Task: estimate the DFT (r2SCAN) result for CaYSi2Te6 (R3).
Answer: shear modulus G 6 GPa and elastic modulus 17 GPa

Task: estimate the DFT (r2SCAN) result for TiVGe (P4/nmm).
Answer: ΔH_f -0.64 eV/atom

Task: estimate the an independent-particle absorption spectrum (r2SCAN+rVV10, shifted to HSE06's gap) result for Li3Ba4CuP4 (P63/mmc) (gap: HSE06, wavelength: 589, thickness: 500).
Answer: computed optical absorption edge minus bandgap 0.52 eV, 589 nm refractive index 3.61 and birefringence at 589 nm 0.017

Task: estimate the DFT (r2SCAN) result for the (311) facet of Ti3Ru5B2 (P4/mbm).
Answer: surface formation energy 2.77 J m⁻²

Q: What does DFT (r2SCAN) give for the (010) facet of TlTaO4 (P2/c)?
A: The surface formation energy is 0.64 J m⁻².

Task: estimate the G0W0@r2SCAN (with r2SCAN's spin-orbit coupling added) result for ordered Na0.5Li0.5AlTe2 (I-4).
Answer: computed minimum direct band gap (G0W0+SOC) 3.74 eV and computed direct QP gap minus fundamental QP gap (G_0W_0, SOC included) 0.00 eV

Task: estimate the DFT (r2SCAN) result for the (101) surface of Ge2SiP4 (I-42m) (remark: perhaps lowered by a distortion).
Answer: surface formation energy 0.78 J m⁻²

Q: What does DFT (r2SCAN) give for the (100) facet of Hf2CO (Fd-3m)?
A: The surface formation energy is 1.84 J m⁻².

Q: What does HSEsol give for Ca8HgGe15O40 (Cm)?
A: The cell volume per atom is 10.8 A^3/atom.

Task: estimate the r2SCAN+rVV10 result for FeSe2 (P21/c).
Answer: area-averaged γ of the equilibrium crystal shape (ECS) 1.24 J m⁻², area fraction of the dominant facet family in the Wulff shape 21 %, equilibrium morphology flatness 1.09, elongation of the equilibrium crystal shape 1.03 and ΔE_f (5 nm particle) -0.153 eV/atom

Q: What does DFT (r2SCAN) give for CuBeGePN4 (I-4)?
A: The high-frequency dielectric constant ε_∞ (r2SCAN) is 5.74.

Q: What does DFT (r2SCAN) give for the (100) facet of ordered OsGe0.5Si0.5 (P21)?
A: The surface formation energy is 2.03 J m⁻².

As measured, Nb2O5 (phase not stated) has an ionisation energy of 7.79 eV and an electron affinity of 4.33 eV.
Task: estimate the band alignment in G0W0 (on r2SCAN's bands) result for the (111) facet of B-Nb2O5.
Answer: IP (G0W0) 8.34 eV and G0W0 electron affinity of the most stable surface 4.26 eV

Task: estimate the DFT (r2SCAN) result for Rb2HfF6 (P-3m1).
Answer: ΔH_f -3.70 eV/atom

Task: estimate the r2SCAN+rVV10 result for CsNi3Ge3 (P-3m1) (remark: the magnetic order is undecided).
Answer: maximum magnetic moment on an individual atom 0.16 μ_B, magnetization 0.01 T, absolute value of the spin polarization at E_F 7 % and FM stabilisation energy against the most favourable competing order -3 meV per magnetic atom

Q: What does r2SCANh give for Rb2PtGeTe4 (I4/mcm)?
A: The computed band gap E_g is 1.78 eV.